Computed values

Compound & Symmetry & System & expt. & Functional & Remark & Result \\
\hline
MgBa$_{2}$ & I4/mcm & V$_{\mathrm{Mg}}^{0}$, Ba-rich limit, 24-atom supercell & - & PET-MAD-S 1.6 (machine-learned potential) & - & formation energy 0.27 eV \\
MoSTe & Cm & two-dimensional (2D) nanosheet, 2-layer-thick film & - & PBE+D3(BJ) & doubtful & electron affinity 3.59 eV \\
ordered Zr$_{0.5}$Ti$_{0.5}$O$_{2}$ & I-4m2 & Zr$_{\mathrm{Ti}}^{0}$, -1% biaxial (001) strain, 30-atom supercell, elemental reference states & - & PBEsol & - & formation energy -0.95 eV \\
BiI$_{3}$ & - & two-dimensional (2D) nanosheet & - & LDA & - & ionization energy 6.37 eV \\
Hf2Ge & I4/mcm & (101) surface, 4.1 Å film & - & PBEsol & - & mean distance to the nearest neighbour 2.765 Å; distance between the film's outermost nuclei 2.545 Å; shortest distance between two atoms 2.753 Å \\
Ta$_{2}$LuYO$_{8}$ & P2 & Hf$_{\mathrm{Ta}}$ (site 2 of 2), site fraction 1/4 & - & r²SCAN & - & net spin moment of the cell 1 μB; largest spin moment on one atom 0.225 μB \\
ordered Mg$_{0.5}$Hg$_{0.5}$Se (11-20) & R3m & 6.4 Å thin film & - & r²SCAN & - & mean distance to the nearest neighbour 2.549 Å; distance between the film's outermost nuclei 4.776 Å; shortest distance between two atoms 2.512 Å \\
TaCrO$_{4}$ & I-4m2 & - & - & r²SCAN & - & magnetic moment 0.50 μB per atom \\
ordered TiSi$_{0.875}$Ge$_{0.125}$ & C2/m & H$_{\mathrm{i}}^{0}$, 32-atom supercell & - & PBEsol & - & density of states within about 0.4 eV of the Fermi level 0.577 states/eV per atom \\
ordered InAl$_{0.75}$Ga$_{0.25}$Se$_{3}$ & R3 & V$_{\mathrm{In}}^{0}$ (site 1 of 4), 40-atom supercell & - & PBE & - & mean outward shift of the defect site's first shell of neighbours -0.124 Å; largest shift of a host atom 0.346 Å \\
ordered Ta$_{0.5}$Nb$_{0.5}$Al$_{3}$ & P4/mmm & Al$_{\mathrm{Ta}}^{0}$, 32-site supercell, all Δμ = 0 relative to the elemental phases & - & PBE & - & formation energy 2.43 eV \\
Co$_{2}$VSi (110) & Fm-3m & 8.0 Å thin film & - & PW91 & - & work function 4.68 eV \\
C14 Al$_{2}$Zr & P6$_{3}$/mmc & Si$_{\mathrm{Al}}$ (site 1 of 2), site fraction 1/24 & - & r²SCAN & - & lattice constant a 5.263 Å; lattice constant c 8.719 Å; mean distance from the doped site to its 6 nearest neighbours 2.644 Å; change in volume per atom -0.687 % \\
ordered Ga$_{0.5}$Al$_{0.5}$N & Cm & - & - & HSE06@PBE & - & theoretical smallest direct gap 4.021 eV \\
hexagonal La$_{2}$O$_{3}$ (0001) & - & 12.1 Å thin film & bulk La2O3 (hexagonal, P-3m1): band gap = 5.8 eV & HSE06@PBE & - & theoretical band gap 5.61 eV \\
PtSnSSe$_{3}$ & P3m1 & Sb$_{\mathrm{S}}$, site fraction 1/4 & - & rSCAN & - & density of states within about 0.4 eV of the Fermi level 0.187 states/eV per atom \\
L12 LaPd3 & Pm-3m & (111) surface, 7.3 Å film & bulk LaPd3 (Pm-3m): band gap = 0 eV (a metal, no gap) & PBE & - & theoretical band gap 0.00 eV \\
Nb2MoCN2 & P-6m2 & (11-20) surface, 7.4 Å film & - & rev-vdW-DF2 & - & work function 4.38 eV \\
SnSSe & - & V$_{\mathrm{Se}}^{0}$ in a sheet, 36-atom supercell & - & PBEsol & - & work function 4.98 eV \\
ordered W$_{0.75}$Mo$_{0.25}$Si$_{2}$ & P2/m & Nb$_{\mathrm{W}}$ (site 1 of 2), site fraction 1/6 & - & PBEsol & - & density of states within about 0.4 eV of the Fermi level 0.184 states/eV per atom \\
SnZrBa$_{2}$O$_{6}$ & Fm-3m & N$_{\mathrm{O}}$, site fraction 1/24 & - & MACE-MPA-0 (machine-learned potential) & - & substitution energy 4.79 eV \\
HfTaNbC3 & P3m1 & Zr substituting for Nb, 1 in 4 & - & PET-OMat-S (machine-learned potential) & - & substitution energy -0.84 eV \\
Pb3Sn2S5 & C2/m & (010) surface, 11.7 Å film & - & LDA & - & ionization energy 4.49 eV \\
CuPN$_{2}$ (110) & I-42d & 9.3 Å thin film & - & LDA & - & ionization energy 5.99 eV \\
Hf$_{3}$SSe$_{4}$Te & P3m1 & Sb$_{\mathrm{Te}}$, site fraction 1/4 & - & r²SCAN & doubtful: it includes the strain energy of another functional's geometry & substitution energy 1.48 eV \\
B$_{4}$N$_{3}$P & P3m1 & - & - & PET-MAD-S 1.6 (machine-learned potential) & - & lowest optical phonon at the zone centre (negative if imaginary) 230.8 cm⁻¹ \\
ordered Hf$_{0.75}$Ti$_{0.25}$Si$_{0.5}$Ge$_{0.5}$ & Fmmm & - & - & PBEsol & - & density of states within about 0.4 eV of the Fermi level 0.532 states/eV per atom \\
fcc Co (001) & - & 3.5 Å thin film & Co (Fm-3m): mean surface energy = 2.282 J/m² (high temperature, near melting point) & LDA & doubtful: it includes the strain energy of another functional's geometry & surface energy 3.16 J/m² \\
pyrite-type FeSe$_{2}$ (001) & - & 11.4 Å thin film & bulk FeSe2 (Pnnm): band gap = 0.9 eV & r²SCAN & doubtful & theoretical band gap 0.50 eV \\
SnNa$_{3}$ (100) & I4/mmm & 7.2 Å thin film & - & r²SCAN+SOC & doubtful: it includes the strain energy of another functional's geometry & surface energy 0.36 J/m² \\
CdCoSb$_{2}$S$_{2}$ & Pm & Se$_{\mathrm{S}}$ (next to 2 Cd, 1 Co and 1 Sb), site fraction 1/8 & - & rev-vdW-DF2 & - & density of states within about 0.4 eV of the Fermi level 0.337 states/eV per atom \\
Ti$_{3}$O$_{5}$ & - & (001)-oriented film, roughly 10 angstroms thick & - & LDA & - & density of states within about 0.2 eV of the Fermi level 0.480 states/eV per atom; largest spin moment on one atom 0.000 μB \\